| Crystal | Space group | Method | Remark | Total magnetic moment per atom [Bohr magnetons per atom] |
|---|---|---|---|---|
| SrGeN2 | C2/c | r2SCAN meta-GGA | - | 0.0 |
| Sr4MnO5 | I4/m | r2SCAN+U | - | 0.0 |
| CaMn3C4 | P-43m | r2SCAN meta-GGA | - | 0.9 |
| Bi2TeSeI2 | Pmn2_1, No. 31 | HSE06+D3 | - | 0.0 |
| Sr2Co2O5 | Ima2 | r2SCAN+U+rVV10 | the magnetic order is undecided | 0.2 |
| vanadium tungsten rhodium boride (VWRh$_{6}$B$_{2}$) | #225 | r2SCAN meta-GGA | - | 0.3 |
| lithium cadmium aluminum telluride (Li$_{2}$CdAl$_{2}$Te$_{5}$) | #5 | HSEsol | - | 0.0 |
| CoNiBe$_{2}$ intermetallic | #123 | r2SCAN meta-GGA | - | 0.0 |
| Eu$_{2}$H$_{6}$BBr | #25 | r2SCAN meta-GGA | - | 1.4 |
| NbTa$_{2}$Br$_{6}$Cl | #139 | r2SCAN+rVV10 | - | 0.0 |
| Li$_{2}$SrPb intermetallic | #225 | r2SCAN meta-GGA | - | 0.0 |
| YZnB4 | Cmmm | DFT (PBE) | - | 0.0 |
| tantalum tungsten nickel selenide (Ta$_{4}$W$_{4}$NiSe) | #129 | r2SCAN+rVV10 | - | 0.0 |
| EuRhCu$_{4}$ intermetallic | #187 | r2SCAN meta-GGA | - | 1.1 |
| Y$_{2}$TeI$_{4}$ | #11 | r2SCAN+D4 | - | 0.0 |
| Hf$_{8}$B$_{3}$Te$_{6}$ | #166 | r2SCAN+rVV10 | - | 0.0 |
| Ba$_{5}$PdCd$_{2}$ intermetallic | #69 | r2SCAN meta-GGA | - | 0.0 |
| BiLa$_{4}$O$_{4}$Br | #65 | r2SCAN+rVV10 | - | 0.0 |
| thallium manganese vanadium chloride (Tl$_{2}$MnVCl$_{6}$) | #225 | r2SCAN meta-GGA | - | 0.0 |
| potassium strontium oxide (K$_{2}$Sr$_{5}$O$_{6}$) | #166 | r2SCAN+rVV10 | - | 0.0 |
| DyYFe2O6 | Pmc21 | r2SCAN+U | 4f moments left out | 0.0 |
| Na4MgSi2Se6 | C2 | r2SCAN meta-GGA | - | 0.0 |
| Be4OF6 | F-43m | DFT (PBE) | - | 0.0 |
| C$_{3}$H$_{2}$N$_{2}$Cl$_{12}$ | #1 | PBE+D3 | - | 0.0 |